Simulation summary

* GaScZr (No. 194): r²SCAN states at the Fermi level per eV per atom of its element (Sc 3d) 0.48, states at the Fermi level per eV per atom of its element (Zr 4d) 0.65, states at the Fermi level per eV per atom of its element (Ga 4s) 0.007, states at the Fermi level per eV per atom of its element (Ga 4p) 0.18
* Ir3MgMo2 (No. 123): r²SCAN mean Bader charge (Mg) 1.59 e, mean Bader charge (Mo) 0.94 e, mean Bader charge (Ir) -1.16 e
* Br2Cl2KNbO (No. 5): r2SCAN+rVV10 electron mass (at 5° from c) 0.90 m_e, electron mass (along b) 8.1 m_e, electron mass (at 5° from the normal to the bc plane) 25 m_e
* HfNi4Zn8 (No. 139): r²SCAN unscreened plasma energy of free electrons 4.35 eV, least unscreened plasma energy over polarisations 3.73 eV, lowest plasmon 13.81 eV, plasmonic quality −ε1/ε2 at 633 nm 0.12, sunlight absorbed by an opaque piece 35 %, daylight through a 10 nm film 26 %
* SrAu2In (R-3m): r²SCAN absorption of a small sphere in water (400 to 700 nm) 33 μm²/μm³, absorption of a small sphere in water (700 to 1350 nm) 5.3 μm²/μm³
* H2RbSbZn2 (No. 63): HSE06 theoretical least direct gap 2.43 eV, theoretical band gap with spin-orbit coupling 2.12 eV, theoretical least direct gap with spin-orbit coupling 2.37 eV
* C4H14N2O10Te2V2 (No. 2): r2SCAN+U+rVV10 theoretical least direct gap 3.31 eV, theoretical band gap with spin-orbit coupling 3.24 eV, theoretical least direct gap with spin-orbit coupling 3.30 eV
* B2PtRh3 (No. 6): r²SCAN mean Bader basin volume (Rh) 14.6 Å³, mean Bader basin volume (Pt) 16.9 Å³, mean Bader basin volume (B) 6.1 Å³
* La2P3Pt4 (No. 119): r²SCAN mean Bader charge (La) 1.70 e, mean Bader charge (Pt) -0.61 e, mean Bader charge (P) -0.31 e
* Al4CuNi5 (No. 123): r²SCAN states at the Fermi level 0.40 per eV per atom
* AlSn3Ti2 (No. 38): r²SCAN electrons per atom (filled shells, Ti 3d) 3.1, band centre from the Fermi level (filled shells, Ti 3d) -1.49 eV, electrons per atom (filled shells, Al 3p) 2.2, band centre from the Fermi level (filled shells, Al 3p) -3.91 eV, electrons per atom (filled shells, Sn 5s) 1.4, band centre from the Fermi level (filled shells, Sn 5s) -7.64 eV
* Bi2BrGdO4 (No. 123): r²SCAN mean Bader basin volume (Gd) 14.0 Å³, mean Bader basin volume (Bi) 20.3 Å³, mean Bader basin volume (O) 13.5 Å³, mean Bader basin volume (Br) 33.2 Å³